{"compound": "BaSnS3", "space_group": "Pnma", "method": "r2SCAN", "formation energy [eV/atom]": -1.35}